Calculations on Pt substituting for Mg in bridgmanite (MgSiO3) in Pnma (1 in 8) with hybrid DFT (HSE06) yield an a-axis length of 4.956 Å, a unit-cell edge length b of 6.921 Å, a cell length c of 4.817 Å, an average distance from the dopant site to its 8 nearest neighbors of 2.331 Å and a relative variation of the volume per atom of 2.209 %.

Calculations on a neutral Ge vacancy (VGe) (next to 3 Ge and 1 Sn) in trigonal ordered Sn₀.₂₅Si₀.₂₅Ge₀.₅ in P3m1 (supercell size: 32 atoms, reference: pure elements) with MACE-MPA-0 (machine-learned potential) yield a formation energy of 1.77 eV.

Calculations on a neutral Hf vacancy (VHf) (4-fold site) in orthorhombic Hf₅IrGa₂ in Fmmm (supercell size: 32 atoms, reference: pure elements) with PET-OMat-S (machine-learned potential) yield a formation energy of 1.91 eV.

With PET-MAD-S 1.6 (machine-learned potential), we obtain for orthorhombic Sc₆Zn₅Sn in Cmmm a bulk elastic modulus of 73 GPa.

With hybrid DFT (HSE06), we obtain for a Si-on-As substitution (SiAs) in tetragonal MgZnSn₂As₄ in I-4 (on 1 of 16 sublattice sites) a theoretical largest spacing between adjacent energy levels near the Fermi level of 0.660 eV and a theoretical highest occupied to lowest unoccupied eigenvalue gap of 0.000 eV.

Calculations on an Al-on-Pd substitution (AlPd) in C11b Ti₂Pd (on 1 of 9 sublattice sites) with DFT (r2SCAN) yield a ΔE_sub of 0.76 eV.

Calculations on tetragonal Lu₂MoO₆ in I-42m with r2SCAN+rVV10 yield a heat of formation of -3.15 eV atom⁻¹.

With DFT (PBEsol), we obtain for monoclinic Cd₄HgS₂Se₃ in Cm a cell volume per atom of 27.0 Å3/atom.

Calculations on monoclinic Mg₂Hg₂SeTe₃ in Pm with DD-PBE0 yield a theoretical bandgap of 1.18 eV.

With DFT (r2SCAN), we obtain for a tetragonal Ti₂TaMn(1 1 0) slab in P4/mmm (16.8 Å slab) a surface energy of 2.41 J/m².

With OFR2, we obtain for a neutral Cu vacancy (VCu) in trigonal Ca₃Cu₂Ni₂As₄ in P-3m1 (supercell size: 33 atoms, reference: pure elements) (remark: doubtful: it includes the strain energy of another functional's geometry) a formation energy of 0.57 eV.

Calculations on a neutral Pd vacancy (VPd) (site 1 of 3) in monoclinic LaPd₆Cu₆ in C2/m (supercell size: 26 atoms, reference: pure elements) with hybrid DFT (HSE06) (remark: doubtful: it includes the strain energy of another functional's geometry) yield a formation energy of 1.46 eV.

Calculations on MgSc2Pd4Sn in R-3m with DFT (PBEsol) yield a bulk elastic modulus of 128 GPa.

Calculations on an orthorhombic AlSiP₃(1 0 0) slab in Pnma (5.9 Å slab) with WC (remark: doubtful: the cells may differ in a second way, such as a distortion that only some of them made, so their differences needn't come from the stated change) yield an E_vac − E_VBM of 5.12 eV.

With DFT (r2SCAN), we obtain for a Cu-on-Ni substitution (CuNi) in orthorhombic Pd₅Ni₄ in Immm (25% Cu substitution) a DOS near E_F (about ±0.4 eV) of 0.835 states/eV per atom, a spin polarisation in the vicinity of the Fermi level of -61.07 %, a total spin magnetic moment of the cell of 4.096 Bohr magnetons and a largest local spin magnetic moment μ_spin of 1.049 Bohr magnetons.

With PBEsol+DMFT, we obtain for tetragonal PdAgSb₄ in P4/mmm a max. long-lived d moment (PM state) of 0.020 Bohr magnetons, a maximum equal-time d-shell moment of 0.729 Bohr magnetons and a quasiparticle mass enhancement 1/Z of 1.005.